First-principles data

## AgCuAl2Se4 [I-4, No. 82]
r²SCAN results
shear elastic modulus: 24 GPa
Young's modulus E: 64 GPa